We ran DFT (LDA) on TiAg2 [Cmcm] (lattice parameters set to TiCu2 values) and found that its density of states within about 0.2 eV of the Fermi level is 0.510 states/eV per atom.